Computed values

formula; space group; system; method; remark; result
reaction CH3OH* → CH3* + OH* on Mo(110) precovered with 2.3 (Cp) per nm²; -; surface cell area 1.75 nm²; optB88-vdW//rev-vdW-DF2; "the same calculation in rev-vdW-DF2 missed its lab check on clean surfaces' barriers; the clean surface's cell may differ in width"; transition-state energy relative to that on the clean surface, both referenced to the gas phase -0.02 eV
Cl_ad on free-standing ML BiOCl; -; -; rev-vdW-DF2; such values missed their lab check; "(0/1-) acceptor level above the valence band 0.97 eV; (0/1-) acceptor level below the conduction band 1.78 eV; ε(0/-1) vs. vacuum -6.69 eV"
hexagonal La2O3; P-3m1; Zr on La's site next to interstitial O, charge 0, spin 1/2, about Cs symmetry, nucleus: Zr with 5 O at 2.01 to 2.13 Å, part of the defect, 3.33 Å from the atom with the most spin; DD-PBE0 on HSE06 geometries; this charge is never the stable one; "quadrupole interaction constant eQV_zz/h for zirconium-91 56.3 MHz; spin-up minus spin-down electron count in the atom's Voronoi cell 0.000 electrons"
amorphous InGaZnO4 of low density (5.24 g/cm³); -; "O atom (of a hydroxyl; neighbours Zn at 2.00 Å (which has 4 O), Zn at 2.06 Å (4 O), Zn at 2.11 Å (4 O); H at 0.987 Å; 0.99 Å from the defect) at interstitial H (charge +1; as a hydroxyl; nearest metals Zn at 2.4 Å, Zn at 2.4 Å, Zn at 2.7 Å, In at 2.8 Å and Ga at 2.9 Å), 1 eV broadening, energy scale calibrated to ZnO's measured peak"; r2SCAN with a full core hole; "not checked against measurements; a learned potential made the glass; includes a lasting rearrangement of the glass"; "X-ray absorption cross-section σ at O K-edge peak 1 of 3 1.19 Mb; O K-edge XAS intensity at the top of peak 2 of 3 (as a cross section) 1.27 Mb; σ_peak (O K-edge XAS, peak 3 of 3) 0.35 Mb"
amorphous In-Zn mixed oxide with a molar In-to-Zn ratio of 1:1; -; "In atom (with a share of the trapped electrons; neighbours O at 2.13, 2.18, 2.22, 2.25 and 2.62 Å; nearest metal Zn at 2.74 Å; 1.96 Å from the defect) at an O vacancy (charge 0; the missing O was bonded to 3 In and 1 Zn; nearest metals Zn at 1.6 Å, In at 2.0 Å, In at 2.0 Å, In at 2.9 Å and In at 3.1 Å)"; DFT (r2SCAN); "not checked against measurements; a learned potential made the glass; with the core hole its sign may differ"; "In 1s binding energy shift without final-state effects, relative to the In average in the defect-free film 0.44 eV; initial-state ΔBE(In 1s) vs. the same atom without the defect 0.34 eV"
second intermediate in the aqueous cleavage of the Si-O bond of SiF3-OH by H3PO4 with H3O⁺; -; "3 further explicit waters, etchant at 1 mol/L, its parts already together, associative path; at this point: adduct"; B3LYP-D4/C-PCM; -; Si-O bond distance (bond to the leaving group) 1.813 Å
short-circuited NiAl(001)/Ga0.67Sc0.33N(0001)/NiAl(001) capacitor with a wurtzite film and Ni-terminated electrodes; -; 8 cation layers, cation-ordered alloy with the minority species in zigzag chains, CsCl-structured NiAl strained into lattice match with the film, sharp-interface monodomain model; r2SCAN+rVV10; not checked against measurements; out-of-plane electric field Ez inside the film (negative if antiparallel to P) -2.3 MV/cm
[Cu(NH2OH)3(H2O)3]²⁺ dissolved in water; -; "octahedral, doublet, ligand bound by 1 O on N and 2 amine N, protonated at O on N ×2 and amine N; ligand, in any protonation state: hydroxylamine"; ωB97M-V/SMD//B3LYP-D4 with no outer waters; -; "partial charge on Cu from IAO population analysis 1.35 e; average IAO charge per NH2OH ligand 0.12 e; average IAO charge per water ligand 0.09 e; IAO partial charge of the most positively charged hydrogen atom 0.438 e; Nα − Nβ on Cu 0.71"
OH on acac-precovered Rh(111) (1.3 acac/nm²); -; 1.57 nm² cell, acac: acetylacetonate; rev-vdW-DF2; "this method missed its lab check on clean surfaces; the clean surface's cell may differ in width"; change in adsorbate binding energy from the clean surface (positive = weakened, negative = strengthened) -0.14 eV
single Mo adatom on Si(100)-(2×1), with one OH and one H on each dimer, and every OH on the same side of the row; -; reacted surface configurations included; DFT-PBEsol; "the same calculation in r2SCAN+rVV10 missed its lab check; may include a change of the surface itself; an atom lies within the surface; it reacts with the surface, and a lower structure may well be missing"; E_bind vs. free atom (> 0 if bound) 5.08 eV
nitrogen substituting for oxygen near the interface of amorphous SiO2 on amorphous InGaZnO4; -; a-SiO2 side, 5.5 Å from interface 1, site with 2 Si nearest neighbors; DFT (r2SCAN); "one site in one model; a metastable level in HSE06; not converged with the cell's size; the same calculation in HSE06 missed its lab check"; thermodynamic transition level ε(+2/+1) relative to the valence band maximum of amorphous InGaZnO4 0.73 eV
Si on Ga's site with added H near the interface of Al2O3 on GaN(0001); -; 3.5 Å into the GaN from its (0001) gallium-face interface with Al2O3 (interface 1); hybrid DFT (HSE06); "one site in one model; a metastable level; the passivant doesn't stay bonded at the defect; this method missed its lab check"; ε(+1/0) − E_VBM, GaN 1.39 eV
vapor-phase conversion of Ta(CH3)3Cl2 to Ta(N(CH3)2)(CH3)3Cl by ligand exchange with SiH3N(CH3)2 (byproduct SiH3Cl); -; -; transition-state theory with Eckart tunneling on ωB97M-V//ωB97X-D3(BJ); not checked against measurements; "base-10 logarithm of the high-pressure-limit probability of reaction per collision at 100 °C -17.4; base-10 logarithm of the high-pressure-limit probability of reaction per collision at 200 °C -15.2; base-10 logarithm of the high-pressure-limit probability of reaction per collision at 300 °C -13.7; base-10 logarithm of the high-pressure-limit probability of reaction per collision at 400 °C -12.7"
bare Co(0001); -; ordered monolayer of the alcohol C12H26O (R-OH → RO* + ½ H2, R = dodecyl), 4.76 molecules per nm², 1 per cell; optB88-vdW on rev-vdW-DF2 geometries; "not checked against measurements; noisy by about 0.05 eV"; work function of the bare surface 5.24 eV
hydroxylated wurtzite ZnO(10-10) slab with surface densities of 3.0 terminal OH, 3.0 bridging OH and 3.0 H2O per nm²; -; "O atom (in CHO2; bonded to C; accepting 2 H bonds from O) of reacted HCOOH (split into CHO2 (on Zn) and H (on O)), surface coverage 0.75 nm⁻²"; r2SCAN ΔSCF on r2SCAN+rVV10 geometries; "not checked against measurements; other products may be lower"; "O 1s binding energy shift relative to O bonded to C in gas-phase HCOOH -2.25 eV; O 1s binding-energy shift excluding final-state relaxation, relative to O bound to C in gaseous HCOOH -0.27 eV; electronic relaxation part of the oxygen 1s XPS shift, referenced to O attached to C in HCOOH vapour -1.98 eV"
gas-phase dissociation ZrPh(OMe)3⁺ (rearranged) → ZrPh(OMe)2⁺ (rearranged) + OCH3; -; -; ωB97M-V//ωB97X-D3(BJ); not checked against measurements; dissociation energy at 0 K 2.99 eV
bare Al(111) surface; -; Ti atom (bonded to 4 N, and to 2 Al of the surface) of intact adsorbed Ti(NMe2)4, surface coverage 0.91 nm⁻²; RPBE ΔSCF on r2SCAN+rVV10 geometries; "its lab check passed, but had no case like this; partly dissociated, with a bond stretched by over 18%; its calibration, in a metal, may not carry over; less sure for a transition metal in a compound"; binding energy of the Ti 2p3/2 photoemission line (zero at the Fermi level, calibrated using one measured line) 455.12 eV
amorphous Ga-Zn mixed oxide with a molar Ga-to-Zn ratio of 1:1; -; "O atom (bonded to 2 Ga and 2 Zn; to 2 Ga and 1 Zn without the defect; 2.59 Å from the defect) at interstitial H (charge -1; as H on metal; nearest metals Ga at 1.6 Å, Zn at 2.2 Å, Ga at 2.5 Å, Zn at 2.9 Å and Zn at 3.0 Å)"; DFT (r2SCAN); "not checked against measurements; a learned potential made the glass; usually not the lowest form at this charge; without the cell's charged background, about 0.2 eV higher per unit of positive charge; with the core hole its sign may differ"; "O 1s binding energy shift without final-state effects, relative to the O average in the defect-free film -0.44 eV; initial-state ΔBE(O 1s) vs. the same atom without the defect -0.24 eV"
HfO2; Pca21; Y on Hf's site next to Y on Hf's site, charge -1, spin 1/2, about C1 symmetry, nucleus: Hf with 7 O at 2.05 to 2.21 Å, 2.12 Å from the atom with the most spin; DD-PBE0 on HSE06 geometries; "this charge is never the stable one; the electron may be partly the host's own; the isotropic part lacks core polarization"; "isotropic hyperfine coupling constant of ¹⁷⁷Hf -17.9 MHz; axial part (A∥ − A_iso)/2 of the ¹⁷⁷Hf hyperfine tensor -0.63 MHz"
α-Al2O3(0001) bearing 15.3 bridging OH per nm² (hydroxylated); -; reaction O-H* + Al2Me6 → O-Al2Me5* + CH4 (first ligand exchange), 1.37 nm² supercell; transition-state theory on r2SCAN+rVV10; "this method missed its lab check on barriers; a lower path may exist"; "log10 k for the surface reaction of the adsorbed reactant (k in s⁻¹, 100 °C) 3.7; log10 k for the surface reaction of the adsorbed reactant (k in s⁻¹, 200 °C) 5.7; log10 k for the surface reaction of the adsorbed reactant (k in s⁻¹, 300 °C) 7.0; log10 k for the surface reaction of the adsorbed reactant (k in s⁻¹, 400 °C) 8.0"
amorphous In-Ga oxide (In:Ga = 2:1); -; "In atom (bonded to 6 O; 3.12 Å from the defect) at interstitial H (charge +1; as a hydroxyl; nearest metals In at 2.5 Å, In at 2.7 Å, Ga at 2.7 Å, In at 2.7 Å and In at 2.9 Å)"; HSE06 on r2SCAN geometries; "such values missed their lab check, which had only other elements; a learned potential made the glass"; quadrupole coupling constant C_Q of ¹¹⁵In -196 MHz
fluorinated (-111) surface of monoclinic HfO2 with 18.3 F atoms per nm²; -; "reaction Hf* + 4 F* + 2 SiBr4(g) → Hf vacancy + HfF2Br2(g) + 2 SiFBr3(g) at a top Hf atom (originally bonded to 6 F; already out on the surface, 6.3 Å from its lattice site), rebuilt surface, 1.31 nm² simulation cell"; ωB97M-V//r2SCAN+rVV10; "r2SCAN+rVV10 missed its lab check on which materials etch; the surface has many rebuilt forms, and lower ones may exist; the surface is metastable, as it has a lower form"; overall reaction energy per removed atom 1.89 eV
Si0.5Ge0.5(100)-(2×1) slab with every dimer atom bonded to a single F; -; "etch step (*Si)2SiF2 + F(g) → (*Si)SiF3 + *Si• (F• breaking the Si-Si back bond; once the site has reacted with 1 F2), Si site with starting neighbours F 1.59 Å, F 1.59 Å, Si 2.34 Å, Si 2.35 Å, cell area 1.22 nm²"; RPBE//r2SCAN+rVV10; "not checked against measurements; its electronic state is in doubt; one random arrangement of the alloy"; ΔE from the separated reactants to the product -3.71 eV
gaseous Ti(SH); -; name: (sulfanyl)titanium; binary-encounter-Bethe (BEB) theory on Hartree-Fock orbitals with an ωB97M-V threshold; "not checked against measurements; its ionization threshold is unsure"; "Maxwell-averaged electron ionisation rate coefficient ⟨σv⟩ at Te = 2 eV 1.6e-15 m³/s; Maxwell-averaged electron ionisation rate coefficient ⟨σv⟩ at Te = 3 eV 7.4e-15 m³/s"
abstraction reaction O + Sb(N(CH3)2)3 → Sb(CH3NCH2)(N(CH3)2)2 + OH (gas phase); -; -; PW6B95-D3(BJ)//ωB97X-D3(BJ); -; enthalpy of reaction at 298 K -57.4 kJ mol⁻¹
ScF3(100) at its fivefold site; -; reaction Sc* + 3 F* + Htfac(g) → Sc vacancy + ScF2(tfac)(g) + HF(g) (tfac = trifluoroacetylacetonate) at a top Sc atom (originally bonded to 5 F), 1.62 nm² surface cell; RPBE//r2SCAN+rVV10; "r2SCAN+rVV10 missed its lab check on which materials etch; includes a rearrangement of the surface; the vacancy's form may be peculiar to r2SCAN+rVV10"; overall reaction energy per removed atom 4.06 eV
trimethylsilyldimethylamine adsorbed on unpassivated ruthenium (10-10); -; molecular adsorbate, areal density 1.09 nm⁻²; rev-vdW-DF2; "the same calculation in r2SCAN+rVV10 missed its lab check; at best metastable, as a reacted form is lower in r2SCAN+rVV10"; adsorption energy, defined as E(adsorbate/surface) − E(surface) − E(free adsorbate) -1.61 eV
solid Ru(C9H15N2Si)2(cod) (C9H15N2Si has SMILES Cc1cc[n-]c(=N[Si](C)(C)C)c1); -; molecular crystal in the C2/c structure, primitive cell of 4 formula units; r2SCAN+rVV10//rev-vdW-DF2; the same calculation in rev-vdW-DF2 missed its lab check on differences between like compounds; "electronic sublimation energy (no vibrational corrections) 171.2 kJ mol⁻¹; enthalpy of sublimation at 298 K, estimated as the static sublimation energy minus 2RT 166.2 kJ mol⁻¹"
isolated Zn(ads) at step B (triangular microfacet) of Hf(0001); -; -; r2SCAN+rVV10; "this method missed its lab check on barriers; the slab's magnetism may be an artefact"; "upper-terrace diffusion barrier (hopping) 0.216 eV; ledge diffusion barrier, hopping at the foot of the step 0.524 eV; step-edge crossing barrier for a downward hop, referenced to the adatom at the upper edge 0.725 eV; saddle-point energy for hopping down the step relative to the terrace-diffusion saddle point 0.527 eV; interlayer diffusion barrier by the exchange (push-out) mechanism, from the upper step edge 0.664 eV; Ehrlich–Schwoebel barrier for exchange (step-descent saddle energy minus terrace saddle energy) 0.465 eV"
gas-phase ligand exchange MoCp2Cl2 + AlCl3 → MoCpCl3 + AlCpCl2; -; -; PW6B95-D3(BJ)//ωB97X-D3(BJ); not checked against measurements; enthalpy of reaction at 298 K 102.3 kJ mol⁻¹
Si–O bond cleavage in SiF3-OSiH3 (SiO2 cluster model) by acetic acid in aqueous solution; -; associative attack at 1 molar etchant, with 3 more water molecules included explicitly; r2SCAN-D4/SMD//B3LYP-D4; "this method missed its lab check; the change with temperature is unreliable"; lg(k/s⁻¹) per bond from Eyring theory at 80 °C and c(etchant) = 1 mol/L 4.3
NZr; Fm-3m; Cd interstitial (Cd_i); DFT (r2SCAN); "not checked against measurements; it pushes an atom of N off its site"; Cd defect formation energy (reference: elemental bulk Cd) 11.60 eV